Computed values

| formula | symmetry | lab value | theory | shear modulus G [GPa] | Young's modulus [GPa] |
|---|---|---|---|---|---|
| WO3 | I23 | - | r²SCAN | 31 | 74 |
| Fe2Al2Sb2O9 | Pbam | - | r²SCAN+U | 56 | 144 |
| SmNiBN | P4/nmm | - | r²SCAN | 100 | 253 |
| hexagonal YFeO3 | P63cm | - | r²SCAN+U | 76 | 198 |
| NaCaGa4P4 | P-3m1 | - | GGA-PBEsol | 36 | 90 |
| IrPS | Pca21 | - | r²SCAN | 137 | 335 |
| Rb2HgZn2GeTe6 | C2/c | - | r²SCAN | 9 | 23 |
| Sr2AgSb | Fm-3m | - | r²SCAN+rVV10 | 25 | 62 |
| Li3MgB6C6 | P-31m | - | r²SCAN | 88 | 220 |
| Ag3Ge5P6 | I-43m | - | r²SCAN+rVV10 | 42 | 106 |
| V4Be2C5 | R-3m | - | r²SCAN | 227 | 531 |
| Nb5Si3 | I4/mcm | Young's modulus = 330 GPa | r²SCAN | 135 | 332 |
| InBi3 | P-3m1 | - | r²SCAN+rVV10 | 14 | 36 |
| LaYO2(O2) | Cm | - | r²SCAN | 57 | 152 |
| NbO2 | P21/c | NbO2 (tetragonal, I41/a): shear modulus = 97.7 GPa (298 K, Hill average from single-crystal constants, ultrasonic pulse) | r²SCAN | 87 | 232 |
| Ti4ON4 | I4/m | - | GGA-PBEsol | 172 | 421 |
| SrIr2O4 | P21/m | - | r²SCAN | 50 | 132 |
| Ti3W | Fm-3m | - | r²SCAN | 14 | 41 |
| HgGa2O4 | Pnma | - | r²SCAN | 59 | 151 |
| AuBe2 | Fd-3m | - | r²SCAN | 85 | 216 |
| zavaritskite (BiOF) | P4/nmm | - | r²SCAN+rVV10 | 35 | 94 |
| Ti2MoCu | P4/mmm | - | r²SCAN | 39 | 107 |
| Mg3CrV2F12 | P-1 | - | r²SCAN | 38 | 101 |
| DyTaN2 | Pnma | - | r²SCAN | 155 | 382 |